LAK with a full core hole on r²SCAN geometries gives an O atom (neighbours Ga at 1.96 Å (which has 4 O), Ga at 2.02 Å (5 O), In at 2.19 Å (6 O), In at 2.35 Å (6 O)) in non-crystalline In–Ga–Zn oxide with [In]:[Ga]:[Zn] = 2:3:1 (sample 3, generated by quenching, no defect introduced, smeared by 1 eV, energy axis anchored to the peak position measured for ZnO) (remark: not checked against measurements; a learned potential made the glass) a σ_peak (O K-edge absorption, 1st of 2 peaks) of 1.33 Mb and an absolute height of the 2nd of 2 peaks in the oxygen K-edge absorption spectrum of 0.77 Mb.
r²SCAN with half a core hole gives an O atom (neighbours Zn at 1.90 Å (which has 4 O), Zn at 1.94 Å (4 O), In at 2.11 Å (5 O), Zn at 2.44 Å (5 O)) in a-InZnO (In:Zn = 1:3) (sample 7, generated by quenching, no defect introduced, smeared by 1 eV, energy axis anchored to the peak position measured for ZnO) (remark: not checked against measurements; a learned potential made the glass) a σ_peak (O K-edge absorption, 1st of 4 peaks) of 0.88 Mb, an absolute height of the 2nd of 4 peaks in the oxygen K-edge absorption spectrum of 0.99 Mb, an absolute height of the 3rd of 4 oxygen K-edge absorption peaks of 1.03 Mb and an oxygen K-edge X-ray absorption cross section at peak 4 of 4 of 0.53 Mb.
r²SCAN with half a core hole predicts that an O atom (neighbours In at 2.01 Å (which has 6 O), In at 2.05 Å (6 O), In at 2.11 Å (6 O)) in a-In2O3 (sample 7, generated by quenching, no defect introduced, smeared by 1 eV, energy axis anchored to the peak position measured for ZnO) (remark: not checked against measurements; a learned potential made the glass) has a σ_peak (O K-edge absorption, 1st of 2 peaks) of 0.89 Mb and an absolute height of the 2nd of 2 peaks in the oxygen K-edge absorption spectrum of 1.12 Mb.
r²SCAN with half a core hole gives an O atom (of a hydroxyl; neighbours Ga at 1.88 Å (which has 4 O), Ga at 1.93 Å (5 O); H at 0.973 Å; 0.97 Å from the defect) at interstitial H (charge +1; as a hydroxyl; nearest metals Ga at 2.5 Å, Ga at 2.6 Å, Ga at 2.7 Å, Zn at 2.9 Å and Ga at 2.9 Å) in a-GaZnO (Ga:Zn = 2:1) (spectrum broadened by 1 eV, photon energies calibrated using the experimental ZnO peak) (remark: not checked against measurements; a learned potential made the glass; includes a lasting rearrangement of the glass) a σ_peak (O K-edge absorption, 1st of 2 peaks) of 1.51 Mb and an absolute height of the 2nd of 2 peaks in the oxygen K-edge absorption spectrum of 0.60 Mb.
LAK with a full core hole on r²SCAN geometries gives an O atom (neighbours Ga at 1.87 Å (which has 4 O), Ga at 1.89 Å (4 O), Ga at 1.93 Å (4 O); 1.67 Å from the defect) at an O vacancy (charge +2; the missing O was bonded to 1 In and 2 Ga; nearest metals Ga at 2.0 Å, Ga at 2.1 Å, In at 2.2 Å, Ga at 3.3 Å and Ga at 3.5 Å) in a-InGaO (In:Ga = 1:2) (spectrum broadened by 1 eV, photon energies calibrated using the experimental ZnO peak) (remark: not checked against measurements; a learned potential made the glass) a σ_peak (O K-edge absorption, 1st of 2 peaks) of 1.49 Mb and an absolute height of the 2nd of 2 peaks in the oxygen K-edge absorption spectrum of 1.05 Mb.
r²SCAN with a full core hole gives an O atom (neighbours Ga at 1.85 Å (which has 4 O), Zn at 1.97 Å (4 O), Zn at 2.02 Å (4 O), Zn at 2.12 Å (5 O)) in amorphous Ga-Zn oxide (Ga:Zn = 1:2) (defect-free, quenched sample 6, 1 eV broadening, energy scale calibrated to ZnO's measured peak) (remark: not checked against measurements; a learned potential made the glass) a σ_peak (O K-edge absorption, 1st of 3 peaks) of 0.97 Mb, an absolute height of the 2nd of 3 peaks in the oxygen K-edge absorption spectrum of 0.80 Mb and an absolute height of the 3rd of 3 oxygen K-edge absorption peaks of 0.72 Mb.
r²SCAN with a full core hole predicts that an O atom (neighbours Ga at 1.82 Å (which has 4 O), Zn at 1.92 Å (4 O), In at 2.06 Å (5 O)) in amorphous In-Ga-Zn oxide (In:Ga:Zn = 2:1:1) (defect-free, quenched sample 7, 1 eV broadening, energy scale calibrated to ZnO's measured peak) (remark: not checked against measurements; a learned potential made the glass) has a σ_peak (O K-edge absorption, 1st of 4 peaks) of 1.27 Mb, an absolute height of the 2nd of 4 peaks in the oxygen K-edge absorption spectrum of 1.03 Mb, an absolute height of the 3rd of 4 oxygen K-edge absorption peaks of 0.57 Mb and an oxygen K-edge X-ray absorption cross section at peak 4 of 4 of 0.38 Mb.
r²SCAN with half a core hole gives an O atom (neighbours Zn at 1.90 Å (which has 3 O), Zn at 1.98 Å (4 O), Zn at 2.02 Å (4 O), In at 2.44 Å (6 O); 2.45 Å from the defect) at an O vacancy (charge +2; the missing O was bonded to 4 Zn; nearest metals Zn at 2.0 Å, Zn at 2.1 Å, Zn at 2.3 Å, Zn at 2.5 Å and Zn at 3.3 Å) in a-InZnO (In:Zn = 1:5) (spectrum broadened by 1 eV, photon energies calibrated using the experimental ZnO peak) (remark: not checked against measurements; a learned potential made the glass; includes a lasting rearrangement of the glass) a σ_peak (O K-edge absorption, 1st of 2 peaks) of 0.91 Mb and an absolute height of the 2nd of 2 peaks in the oxygen K-edge absorption spectrum of 1.12 Mb.
r²SCAN with half a core hole gives an O atom (neighbours Ga at 1.86 Å (which has 4 O), In at 2.19 Å (5 O), In at 2.33 Å (5 O), In at 2.36 Å (5 O)) in low-density a-InGaZnO4 (ρ = 5.24 g/cm³) (sample 5, generated by quenching, no defect introduced, smeared by 1 eV, energy axis anchored to the peak position measured for ZnO) (remark: not checked against measurements; a learned potential made the glass) a σ_peak (O K-edge absorption, 1st of 2 peaks) of 0.88 Mb and an absolute height of the 2nd of 2 peaks in the oxygen K-edge absorption spectrum of 1.12 Mb.
r²SCAN with half a core hole gives the mean spectrum of 8 random O atoms in non-crystalline In–Ga–Zn oxide with [In]:[Ga]:[Zn] = 2:1:3 (sample 2, generated by quenching, no defect introduced, smeared by 1 eV, energy axis anchored to the peak position measured for ZnO) (remark: not checked against measurements; a learned potential made the glass) a σ_peak (O K-edge absorption, 1st of 2 peaks) of 1.00 Mb and an absolute height of the 2nd of 2 peaks in the oxygen K-edge absorption spectrum of 0.99 Mb.
r²SCAN with a full core hole gives an O atom (neighbours Ga at 1.80 Å (which has 4 O), Ga at 1.82 Å (4 O), In at 2.20 Å (6 O); 2.54 Å from the defect) at an O vacancy (charge +2; the missing O was bonded to 1 In and 2 Ga; nearest metals Ga at 2.6 Å, In at 2.7 Å, In at 2.9 Å, Ga at 2.9 Å and Ga at 3.5 Å) in a-InGaO (In:Ga = 2:1) (spectrum broadened by 1 eV, photon energies calibrated using the experimental ZnO peak) (remark: not checked against measurements; a learned potential made the glass; includes a lasting rearrangement of the glass) a σ_peak (O K-edge absorption, 1st of 3 peaks) of 0.92 Mb, an absolute height of the 2nd of 3 peaks in the oxygen K-edge absorption spectrum of 0.96 Mb and an absolute height of the 3rd of 3 oxygen K-edge absorption peaks of 0.92 Mb.
LAK with a full core hole on r²SCAN geometries predicts that an O atom (neighbours Ga at 1.89 Å (which has 5 O), In at 2.06 Å (6 O), In at 2.25 Å (5 O)) in non-crystalline In–Ga–Zn oxide with [In]:[Ga]:[Zn] = 2:2:1 (sample 6, generated by quenching, no defect introduced, smeared by 1 eV, energy axis anchored to the peak position measured for ZnO) (remark: not checked against measurements; a learned potential made the glass) has a σ_peak (O K-edge absorption, 1st of 3 peaks) of 0.93 Mb, an absolute height of the 2nd of 3 peaks in the oxygen K-edge absorption spectrum of 0.61 Mb and an absolute height of the 3rd of 3 oxygen K-edge absorption peaks of 0.75 Mb.
r²SCAN with a full core hole predicts that an O atom (neighbours Ga at 1.84 Å (which has 4 O), Ga at 1.87 Å (4 O), Zn at 1.95 Å (4 O)) in amorphous Ga-Zn oxide (Ga:Zn = 1:1) (defect-free, quenched sample 2, 1 eV broadening, energy scale calibrated to ZnO's measured peak) (remark: not checked against measurements; a learned potential made the glass) has an O K-edge peak absorption cross section (single peak) of 1.27 Mb.
r²SCAN with half a core hole gives an O atom (neighbours Ga at 1.88 Å (which has 5 O), Ga at 1.88 Å (5 O), Ga at 1.97 Å (5 O)) in a-InGaO (In:Ga = 1:5) (sample 4, generated by quenching, no defect introduced, smeared by 1 eV, energy axis anchored to the peak position measured for ZnO) (remark: not checked against measurements; a learned potential made the glass) a σ_peak (O K-edge absorption, 1st of 3 peaks) of 1.37 Mb, an absolute height of the 2nd of 3 peaks in the oxygen K-edge absorption spectrum of 1.00 Mb and an absolute height of the 3rd of 3 oxygen K-edge absorption peaks of 0.53 Mb.
r²SCAN with a full core hole gives an O atom (neighbours Zn at 1.90 Å (which has 4 O), In at 2.05 Å (5 O), In at 2.13 Å (5 O), Zn at 2.46 Å (5 O)) in amorphous In-Zn oxide (In:Zn = 2:1) (defect-free, quenched sample 8, 1 eV broadening, energy scale calibrated to ZnO's measured peak) (remark: not checked against measurements; a learned potential made the glass) a σ_peak (O K-edge absorption, 1st of 3 peaks) of 0.81 Mb, an absolute height of the 2nd of 3 peaks in the oxygen K-edge absorption spectrum of 0.86 Mb and an absolute height of the 3rd of 3 oxygen K-edge absorption peaks of 0.63 Mb.
LAK with a full core hole on r²SCAN geometries gives an O atom (neighbours Ga at 1.82 Å (which has 5 O), Zn at 1.95 Å (5 O), In at 2.21 Å (6 O)) in non-crystalline In–Ga–Zn oxide with [In]:[Ga]:[Zn] = 3:1:1 (sample 7, generated by quenching, no defect introduced, smeared by 1 eV, energy axis anchored to the peak position measured for ZnO) (remark: not checked against measurements; a learned potential made the glass) a σ_peak (O K-edge absorption, 1st of 3 peaks) of 1.15 Mb, an absolute height of the 2nd of 3 peaks in the oxygen K-edge absorption spectrum of 0.60 Mb and an absolute height of the 3rd of 3 oxygen K-edge absorption peaks of 0.65 Mb.
r²SCAN with half a core hole predicts that an O atom (neighbours Zn at 1.99 Å (which has 4 O), In at 2.09 Å (6 O), In at 2.11 Å (5 O), In at 2.43 Å (6 O)) in amorphous In-Zn oxide (In:Zn = 1:2) (defect-free, quenched sample 7, 1 eV broadening, energy scale calibrated to ZnO's measured peak) (remark: not checked against measurements; a learned potential made the glass) has a σ_peak (O K-edge absorption, 1st of 3 peaks) of 0.77 Mb, an absolute height of the 2nd of 3 peaks in the oxygen K-edge absorption spectrum of 1.08 Mb and an absolute height of the 3rd of 3 oxygen K-edge absorption peaks of 0.48 Mb.
LAK with a full core hole on r²SCAN geometries gives an O atom (neighbours Zn at 1.98 Å (which has 5 O), Zn at 2.02 Å (4 O), In at 2.20 Å (6 O), In at 2.33 Å (5 O)) in amorphous In-Ga-Zn oxide (In:Ga:Zn = 5:1:6) (defect-free, quenched sample 5, 1 eV broadening, energy scale calibrated to ZnO's measured peak) (remark: not checked against measurements; a learned potential made the glass) a σ_peak (O K-edge absorption, 1st of 3 peaks) of 1.25 Mb, an absolute height of the 2nd of 3 peaks in the oxygen K-edge absorption spectrum of 0.78 Mb and an absolute height of the 3rd of 3 oxygen K-edge absorption peaks of 0.40 Mb.
r²SCAN with half a core hole predicts that an O atom (neighbours Zn at 1.94 Å (which has 4 O), In at 2.09 Å (5 O), In at 2.10 Å (5 O)) in non-crystalline In–Ga–Zn oxide with [In]:[Ga]:[Zn] = 3:2:1 (sample 2, generated by quenching, no defect introduced, smeared by 1 eV, energy axis anchored to the peak position measured for ZnO) (remark: not checked against measurements; a learned potential made the glass) has a σ_peak (O K-edge absorption, 1st of 4 peaks) of 1.02 Mb, an absolute height of the 2nd of 4 peaks in the oxygen K-edge absorption spectrum of 0.81 Mb, an absolute height of the 3rd of 4 oxygen K-edge absorption peaks of 0.71 Mb and an oxygen K-edge X-ray absorption cross section at peak 4 of 4 of 0.43 Mb.
LAK with a full core hole on r²SCAN geometries predicts that an O atom (neighbours In at 2.10 Å (which has 6 O), In at 2.15 Å (5 O), In at 2.29 Å (5 O), In at 2.42 Å (6 O)) in a-InZnO (In:Zn = 5:1) (sample 5, generated by quenching, no defect introduced, smeared by 1 eV, energy axis anchored to the peak position measured for ZnO) (remark: not checked against measurements; a learned potential made the glass) has a σ_peak (O K-edge absorption, 1st of 3 peaks) of 1.12 Mb, an absolute height of the 2nd of 3 peaks in the oxygen K-edge absorption spectrum of 0.60 Mb and an absolute height of the 3rd of 3 oxygen K-edge absorption peaks of 0.43 Mb.
r²SCAN with a full core hole gives an O atom (neighbours Zn at 1.86 Å (which has 4 O), Zn at 1.87 Å (4 O), Zn at 1.93 Å (4 O)) in non-crystalline In–Ga–Zn oxide with [In]:[Ga]:[Zn] = 1:3:6 (sample 8, generated by quenching, no defect introduced, smeared by 1 eV, energy axis anchored to the peak position measured for ZnO) (remark: not checked against measurements; a learned potential made the glass) a σ_peak (O K-edge absorption, 1st of 3 peaks) of 1.10 Mb, an absolute height of the 2nd of 3 peaks in the oxygen K-edge absorption spectrum of 0.67 Mb and an absolute height of the 3rd of 3 oxygen K-edge absorption peaks of 0.52 Mb.